Calculations on orthorhombic RbAlS$_{2}$ (Ama2) with PBEsol yield an energy of formation of -1.30 eV per atom.

With LDA, we obtain for a two-dimensional crystal of orthorhombic zirconium(IV) fluoride (ZrF$_{4}$) (Ccce) (2 layers) an ionization potential of 10.18 eV.

Calculations on the (010) surface of monoclinic Mg$_{3}$HfTi$_{2}$N$_{6}$ (C2/m) (4.6 Å film) with HSE06 yield an electron affinity of 3.46 eV.

With r²SCAN, we obtain for the (11-20) surface of rhombohedral YSc$_{2}$N (R-3m) (6.5 Å film) a surface energy of 1.29 J/m².

Calculations on monoclinic Pt$_{4}$Zn$_{3}$Al (C2/m) with r²SCAN (remark: doubtful) yield a density of states within about 0.4 eV of the Fermi level of 0.184 states/eV per atom.

Calculations on Mn2HfWO8 (Cmmm) with PBEsol+U (remark: not the ground state) yield a largest spin moment on one atom of 3.795 μB.

Calculations on $\mathrm{Ge_{Si}}$ in tetragonal Ag$_{2}$ZnSiTe$_{4}$ (I-42m) (1 in 5) with PBEsol yield a calculated gap between filled and empty levels of 0.000 eV.

With rev-vdW-DF2, we obtain for the (100) surface of tetragonal CaPd$_{2}$In$_{7}$ (I4/mmm) (9.2 Å film) (remark: doubtful) a density of states within about 0.2 eV of the Fermi level of 0.619 states/eV per atom.

Calculations on $\mathrm{C_{i}}^{×}$ in tetragonal Sr$_{8}$AuAs$_{5}$ (I-4) (28-atom cell, from the pure elements) with PBEsol yield a defect formation energy of 3.07 eV.

With AM05, we obtain for $\mathrm{Va_{In}}^{×}$ (site 4 of 4) in monoclinic ordered In$_{0.8}$Ga$_{0.2}$As (Cm) (30-atom cell, from the pure elements) (remark: doubtful: it includes the strain energy of another functional's geometry) a defect formation energy of 3.30 eV.

Calculations on $\mathrm{Va_{Zr}}^{×}$ (site 2 of 2) in rhombohedral ZrMoN$_{2}$ (R-3) (48-atom cell, from the pure elements) with r²SCAN yield a defect formation energy of 4.41 eV.

With HSE06, we obtain for Zn substituting for Al in BaSrPdAl (R3m) (1 in 7) a substitution energy of 0.04 eV.